{"compound": "Si(001)-supported HfO2/SiO2 containing Al dopants", "system": "Si atom (bonded to 1 H at 1.48 Å and 3 Si at 2.33 to 2.38 Å; 0.6 Å into the Si from the Si/SiO2 interface at the channel's lower face) in a stack", "method": "HSE06 hybrid DFT", "remark": "one small model of the interface", "ground-state IAO charge of Si [e]": 0.06}
{"compound": "SiO2/Si(111) stack (structure 2)", "system": "Si atom (bonded to 4 Si at 2.35 to 2.36 Å; 8.6 Å into the Si from the interface) in a stack", "method": "HSE06 hybrid DFT", "remark": "one small model of the interface", "ground-state IAO charge of Si [e]": 0.00}